Task: estimate the r2SCAN+rVV10 with HSE06 band edges + a hydrogenic model with r2SCAN's band mass result for a K_i center in Al4Sb3As [P-43m, No. 215] (an ordered alloy, in the growth that favours it most, with chemical potentials relative to the elements of -0.99 eV for K) (remark: a lower state may be missing; not checked against measurements).
Answer: formation energy with Fermi level at valence band top (charge 0) 2.79 eV

Task: estimate the r2SCAN with HSE06 band edges result for interstitial Mo in Ga7AlAs8 [F-43m] (an ordered alloy, in the growth that favours it most, with chemical potentials relative to the elements of -0.13 eV for Mo) (remark: a lower state may be missing; not checked against measurements).
Answer: formation energy with Fermi level at valence band top (charge +2) 2.55 eV, formation energy with Fermi level at valence band top (charge +1) 2.89 eV, formation energy with Fermi level at valence band top (charge 0) 3.66 eV and formation energy with Fermi level in mid gap 3.63 eV